Computed values

With PBEsol ΔSCF on r2SCAN+rVV10 geometries, we obtain for a surface Ru atom (bonded to 9 Ru, and to O of the adsorbate; 0.1 Å above the adsorbate-free surface's top heavy atom) beside intact adsorbed HCOOH on bare Ru(0001) (coverage 0.99 per nm²) (remark: at best metastable, as a reacted form is lower) a Ru 3d5/2 core-level binding energy relative to E_F (calibrated against one experimental peak) of 279.88 eV and an E_B(Ru 3d5/2) − E_B(substrate Ru 3d5/2) of -0.11 eV.

With RPBE ΔSCF on r2SCAN+rVV10 geometries, we obtain for a surface Ru atom (bonded to H, 6 Al and 4 Ru; level with the adsorbate-free surface's top heavy atom; one of 4 alike) beside reacted Si2H6 (split into 2 × SiH (on Ru) and 4 × H (on Ru)) on bare, unpassivated (110) RuAl (surface concentration Γ = 1.00 nm⁻²) (remark: its lab check passed, but had no case like this; its calibration, in a metal, may not carry over; other products may be lower) a Ru 3d5/2 core-level binding energy relative to E_F (calibrated against one experimental peak) of 278.67 eV.